With rev-vdW-DF2, we obtain for MoWSTe3 (P3m1, trigonal) ((0001)-plane biaxial strain: +1%) a strain perpendicular to the (0001) plane of -0.519 %.
With PBE, we obtain for AlInP2 (P-4m2, tetragonal) (uniaxial strain ∥ [001]: -3%, transverse dimensions constant) a hole effective mass (harmonic mean over directions) of 0.258 m_e, a total energy per atom referenced to zero strain of 7.033 meV atom⁻¹ and a uniaxial stress (tension positive) of -3.173 GPa.
Calculations on Ag7Cd (Cmmm) with revPBE yield an average DOS within approximately ±0.2 eV of the Fermi level of 0.267 states/eV per atom.
With LDA, we obtain for V4NbTa (F-43m, cubic) (remark: doubtful: it includes the strain energy of another functional's geometry) a ΔHf of -0.06 eV/atom.
Calculations on Zn4MgO5 (R3m, rhombohedral) with r2SCAN (remark: doubtful: it includes the strain energy of another functional's geometry) yield a ΔHf of -1.90 eV/atom.
Calculations on Sc2B3N5 (R3m, rhombohedral) with PBEsol (remark: doubtful) yield an electron band mass of 2.03 m_e.
With LDA, we obtain for FeSrCO2 (P4/mmm, tetragonal) ((100)-plane biaxial strain: +2.4%) a V/N of 11.3 Å^3/atom.
With PET-OMAD-S (machine-learned potential), we obtain for ZnPdW6 (P4/mmm, tetragonal) (under uniaxial strain of -0.8% in the [110] direction) a V/N of 15.1 Å^3/atom.